Simulation summary

MACE-MPA-0 (machine-learned potential) gives the (100) surface of orthorhombic VCoSi (vanadium cobalt silicide) (space group Pnma, no. 62) (thickness t = 11.8 Å) a surface energy per unit area of 2.94 J/m2.

PET-OMat-S (machine-learned potential) gives the (100) surface of tetragonal CoNiSi₄ (cobalt nickel silicide) (space group P4/nmm, no. 129) (thickness t = 7.5 Å) a surface energy per unit area of 1.46 J/m2.

MACE-MPA-0 (machine-learned potential) predicts that the half-Heusler LiInSn (110) surface (thickness t = 9.4 Å) has a surface energy per unit area of 0.42 J/m2.

MACE-MPA-0 (machine-learned potential) predicts that the (100) surface of tetragonal CaAgNiP₂ (calcium silver nickel phosphide) (space group I4̄m2, no. 119) (thickness t = 4.0 Å) has a surface energy per unit area of 0.69 J/m2.

PET-OMAD-S (machine-learned potential) predicts that the (110) surface of WAs (space group I41md) (4.7 Å film) has a surface energy per unit area of 1.22 J/m2.

SevenNet-l3i5 (machine-learned potential) gives the (001) surface of tetragonal Sc₂AlN₃ (scandium aluminum nitride) (space group I4/mmm, no. 139) (thickness t = 19.6 Å) a surface energy per unit area of 0.79 J/m2.

SevenNet-l3i5 (machine-learned potential) gives the (11-20) surface of HfZrCN (space group R3m) (4.9 Å film) a surface energy per unit area of 2.93 J/m2.

MACE-MPA-0 (machine-learned potential) predicts that the (100) surface of K4OI2 (space group I4/mmm) (10.7 Å film) has a surface energy per unit area of 0.18 J/m2.

vdW-DF-cx gives the rhombohedral LiAlPI (112̄0) surface (space group R3m, no. 160) (thickness t = 4.2 Å) (remark: doubtful: it includes the strain energy of another functional's geometry) a surface energy per unit area of -0.25 J/m2.

DFT-PBEsol gives the tetragonal intermetallic CaLi₂ (100) surface (space group I4/mmm, no. 139) (thickness t = 5.7 Å) a surface energy per unit area of 0.55 J/m2.

MACE-MPA-0 (machine-learned potential) gives the (100) surface of NbWMo (space group Fmm2) (4.8 Å film) a surface energy per unit area of 3.10 J/m2.

DFT-r2SCAN gives the anticotunnite cesium selenide (001) surface (thickness t = 10.7 Å) a surface energy per unit area of 0.19 J/m2.